{"formula": "Al(CH3) adsorbed on Al/Co-terminated CoAl(110)", "xc": "rev-vdW-DF2", "remark": "this method missed its lab check", "formation energy referenced to solid Al and gas-phase CH4 and H2 [eV]": -0.93}
{"formula": "O interstitial in amorphous In-Ga-Zn-O (In:Ga:Zn = 1:2:1)", "case": "at a site where it rests at charge 0 as a peroxide ion, with O bonded to Ga at 1.91 Å, Zn at 1.94 Å, and O bonded to Ga at 1.87 Å, Fermi level at the conduction band minimum, against ½O2", "xc": "HSE06 hybrid DFT", "remark": "a learned potential made the glass; not checked against measurements, and a related check on crystals missed; one site in one model", "energy of formation for charge state 0 [eV]": 0.97, "energy of formation for charge state -2 [eV]": -1.26}
{"formula": "SiH3 on Cp-covered NiSi(111) (mixed Ni/Si termination, initially 1.3 Cp ligands per nm²)", "case": "cell cross-section 1.54 nm^2", "xc": "r²SCAN+rVV10//rev-vdW-DF2", "remark": "the same calculation in rev-vdW-DF2 missed its lab check on clean surfaces", "formation energy (reference species: SiH4(g), H2(g)) [eV]": -0.98}
{"formula": "CHNH2 adsorbed on Al/Ni-terminated NiAl(110)", "xc": "rev-vdW-DF2", "remark": "this method missed its lab check", "ΔE_f (vs. CH4(g), NH3(g), H2(g)) [eV]": 1.43}